| Formula | Theory | Result |
|---|---|---|
| F-43m ZnSe(110) on I-42d CuAlSe2(110) | r2SCAN+rVV10 with HSE06 band edges | valence band step from CuAlSe2 to ZnSe -0.479 eV; conduction band step from CuAlSe2 to ZnSe -0.447 eV |
| I-42m Zr3GeO8 (001)/P2/c ScTaO4 (010) | r2SCAN+rVV10 with HSE06 band edges | valence band step from ScTaO4 to Zr3GeO8 0.159 eV; conduction band step from ScTaO4 to Zr3GeO8 0.0816 eV |